Calculated properties

Crystal, Symmetry, Case, Method, Remark, Result
nickel silicide (Ni3Si2), No. 63, He(i) center, r2SCAN, -, single-atom helium binding energy in the host -2.44 eV; volume change on inserting one He atom 4.5 Å³; He-induced change in net cell magnetic moment (one atom added) 0.00 μB
hafnium niobium oxide (HfNbO4), No. 109, He(i) center, r2SCAN, -, single-atom helium binding energy in the host -1.51 eV; volume change on inserting one He atom 0.8 Å³; He-induced change in net cell magnetic moment (one atom added) 0.00 μB
silica (SiO2), No. 122, He(i) center, r2SCAN, -, single-atom helium binding energy in the host -0.13 eV; volume change on inserting one He atom 9.1 Å³; He-induced change in net cell magnetic moment (one atom added) 0.00 μB
nickel gallium boride (Ni9GaB8), No. 63, He(i) center, r2SCAN, -, single-atom helium binding energy in the host -3.53 eV; volume change on inserting one He atom 7.9 Å³; He-induced change in net cell magnetic moment (one atom added) 0.00 μB
scandium hafnium nitride (Sc4HfN5), No. 71, He(i) center, r2SCAN, -, single-atom helium binding energy in the host -3.48 eV; volume change on inserting one He atom 5.0 Å³; He-induced change in net cell magnetic moment (one atom added) 0.00 μB
niobium vanadium carbide (Nb2V2C3), No. 12, He(i) center, r2SCAN, -, single-atom helium binding energy in the host -3.09 eV; volume change on inserting one He atom 5.8 Å³; He-induced change in net cell magnetic moment (one atom added) 0.00 μB
strontium indium ruthenium oxide (Sr2InRuO6), No. 12, He(i) center, r2SCAN, -, single-atom helium binding energy in the host -1.37 eV; volume change on inserting one He atom 3.6 Å³; He-induced change in net cell magnetic moment (one atom added) 0.00 μB
intermetallic Pd9GaSn2, No. 107, He(i) center, r2SCAN, with the framework broken, single-atom helium binding energy in the host -3.18 eV
V8Ga, I4/mmm, interstitial He, r2SCAN, -, single-atom helium binding energy in the host -3.28 eV; volume change on inserting one He atom 6.0 Å³; He-induced change in net cell magnetic moment (one atom added) 0.00 μB
chromium nitride (Cr5N6), No. 193, He(i) center, r2SCAN, -, single-atom helium binding energy in the host -1.31 eV; volume change on inserting one He atom 2.8 Å³; He-induced change in net cell magnetic moment (one atom added) 0.00 μB
Ti2NbGe2, P4/mbm, interstitial He, r2SCAN, -, single-atom helium binding energy in the host -2.63 eV; volume change on inserting one He atom 5.4 Å³; He-induced change in net cell magnetic moment (one atom added) 0.00 μB
intermetallic Ti2WPd, No. 123, He(i) center, r2SCAN, in a cell of 16 atoms, single-atom helium binding energy in the host -3.01 eV; volume change on inserting one He atom 7.2 Å³
Ta4AlC3 MAX phase, -, He(i) center, r2SCAN, -, single-atom helium binding energy in the host -3.43 eV; volume change on inserting one He atom 5.6 Å³; He-induced change in net cell magnetic moment (one atom added) 0.00 μB
Zr6As2O, C2/m, interstitial He, r2SCAN, -, single-atom helium binding energy in the host -2.68 eV; volume change on inserting one He atom 5.5 Å³; He-induced change in net cell magnetic moment (one atom added) 0.00 μB
intermetallic Ni3Cu, No. 139, He(i) center, r2SCAN, -, single-atom helium binding energy in the host -4.49 eV; volume change on inserting one He atom 8.4 Å³; He-induced change in net cell magnetic moment (one atom added) 0.01 μB
lutetium bismuth oxide (LuBiO2), No. 166, He(i) center, r2SCAN, -, single-atom helium binding energy in the host -1.20 eV; volume change on inserting one He atom 5.5 Å³; He-induced change in net cell magnetic moment (one atom added) 0.00 μB
hafnium titanium nitride (HfTi4N4), No. 87, He(i) center, r2SCAN, -, single-atom helium binding energy in the host -3.49 eV; volume change on inserting one He atom 3.7 Å³; He-induced change in net cell magnetic moment (one atom added) 0.00 μB
intermetallic TaPd8, No. 139, He(i) center, r2SCAN, in a cell of 18 atoms, single-atom helium binding energy in the host -3.37 eV; volume change on inserting one He atom 12.7 Å³
MgZr3O, Cmcm, interstitial He, r2SCAN, -, single-atom helium binding energy in the host -2.22 eV; volume change on inserting one He atom 6.0 Å³; He-induced change in net cell magnetic moment (one atom added) 0.00 μB
HgSn3SbP, No. 11, He(i) center, r2SCAN+rVV10, -, single-atom helium binding energy in the host -0.66 eV; volume change on inserting one He atom 11.1 Å³; He-induced change in net cell magnetic moment (one atom added) 0.00 μB
Ti5Si2Sb, No. 140, He(i) center, r2SCAN, -, single-atom helium binding energy in the host -1.54 eV; volume change on inserting one He atom 4.0 Å³; He-induced change in net cell magnetic moment (one atom added) 0.00 μB
calcium gold oxide (CaAu2O4), No. 88, He(i) center, r2SCAN, -, single-atom helium binding energy in the host -1.53 eV; volume change on inserting one He atom 7.7 Å³; He-induced change in net cell magnetic moment (one atom added) 0.00 μB
titanium nitride (Ti3N2), No. 167, He(i) center, r2SCAN, -, single-atom helium binding energy in the host -2.86 eV; volume change on inserting one He atom 3.2 Å³; He-induced change in net cell magnetic moment (one atom added) 0.00 μB
Zr3Zn2O, P4132, interstitial He, r2SCAN, -, single-atom helium binding energy in the host -2.64 eV; volume change on inserting one He atom 7.6 Å³; He-induced change in net cell magnetic moment (one atom added) -1.1 μB
Ti2InN MAX phase, -, He(i) center, r2SCAN, in a cell of 24 atoms, single-atom helium binding energy in the host -3.36 eV; volume change on inserting one He atom 7.5 Å³
Ta2GaC MAX phase, P63/mmc, interstitial He, r2SCAN, -, single-atom helium binding energy in the host -3.52 eV; volume change on inserting one He atom 7.5 Å³; He-induced change in net cell magnetic moment (one atom added) 0.00 μB
nickel germanide (Ni5Ge2), No. 185, He(i) center, r2SCAN, -, single-atom helium binding energy in the host -2.45 eV; volume change on inserting one He atom 7.2 Å³; He-induced change in net cell magnetic moment (one atom added) 0.00 μB
Sc2AsS, No. 166, He(i) center, r2SCAN, -, single-atom helium binding energy in the host -2.23 eV; volume change on inserting one He atom 9.1 Å³; He-induced change in net cell magnetic moment (one atom added) 0.00 μB
intermetallic Ca2ZnGa3, No. 8, He(i) center, r2SCAN, -, single-atom helium binding energy in the host -1.21 eV; volume change on inserting one He atom 7.0 Å³; He-induced change in net cell magnetic moment (one atom added) 0.00 μB
iron aluminum silicide (Fe3AlSi2), No. 123, He(i) center, r2SCAN, -, single-atom helium binding energy in the host -4.94 eV; volume change on inserting one He atom 6.6 Å³; He-induced change in net cell magnetic moment (one atom added) 0.00 μB
Ag2CuSbTe4, I-42m, interstitial He, r2SCAN+rVV10, -, single-atom helium binding energy in the host -0.44 eV; volume change on inserting one He atom 4.1 Å³; He-induced change in net cell magnetic moment (one atom added) 0.00 μB
Sc4SiS3, No. 139, He(i) center, r2SCAN, -, single-atom helium binding energy in the host -2.44 eV; volume change on inserting one He atom 9.6 Å³; He-induced change in net cell magnetic moment (one atom added) 0.00 μB